Simulation summary

crystal	space group	theory	result
Ga₂TeSe	P3̄m1	PBE+D3(BJ)	energy relative to the P-6m2 order with 30% unlike pairs -0.115 meV/atom
Pd4GeSi3	Cmc21	r2SCAN meta-GGA	density of states within about 0.4 eV of the Fermi level 0.254 states/eV per atom
V₃Co₃SnGeSi₂	Pm	PET-OMat-S (machine-learned potential)	energy of formation -0.26 eV/atom
In2NP	R3m	GGA-PBEsol	volume 20.1 Å³/atom